Mg14CrVO16 (Pmmm) was studied in r²SCAN+U, where its K<sub>0</sub> equals 167 GPa.

Within r2SCAN, orthorhombic Ta<sub>2</sub>Rh<sub>3</sub> (Fdd2) is found to have a PDOS(E<sub>F</sub>) of tantalum 5d orbitals per eV per atom of Ta of 0.79 and a PDOS(E<sub>F</sub>) of rhodium 4d orbitals per eV per atom of Rh of 0.43.

Within r2SCAN, cubic CuCo<sub>5</sub>Te<sub>8</sub> (F-43m) is found to have a 3d-projected electron count per Cu site in the occupied bands of 9.8, a Cu 3d-band center vs. E<sub>F</sub> (occupied states) of -2.96 eV, a 3d-projected electron count per Co site in the occupied bands of 7.9, a Co 3d-band center vs. E<sub>F</sub> (occupied states) of -1.87 eV, a 5s-projected electron count per Te site in the occupied bands of 1.8 and a Te 5s-band center vs. E<sub>F</sub> (occupied states) of -11.77 eV.

As measured, CsFeBP3O11 (phase not stated) has a density of 3.434 g/cm³ (orthorhombic, calculated from X-ray cell). Within r²SCAN+U, orthorhombic CsFeBP<sub>3</sub>O<sub>11</sub> (Pnma) is found to have a distance to the convex hull of 11 meV per atom and a density ρ of 3.32 g/cm^3.